First-principles data

At the RPBE level, InGaSSe (space group P3m1) shows a calculated min. direct gap of 0.827 eV.

According to PBEsol, HfZrTi2O8 (space group Pm) has an a-axis lattice constant of 6.124 angstrom, a b-axis lattice constant of 3.850 angstrom, a c of 9.338 angstrom, a mass per unit volume of 3.721 g/cc, an average nearest-neighbor distance of 1.892 angstrom and a lattice angle β of the conventional cell of 90.02 deg.

At the PBEsol level, Ca2In3As3 (space group P4mm) (uniaxially strained by -1% along [110]) shows a density of states within about 0.2 eV of the Fermi energy of 0.281 states/eV per atom, a strain energy Es of 0.450 meV atom⁻¹ and a longitudinal stress in uniaxial tension (+) or compression (−) of -0.700 GPa.

According to LDA, Sn3Nb3C4Ge2 (space group P3m1) has a density of states within about 0.4 eV of the Fermi energy of 0.493 states/eV per atom.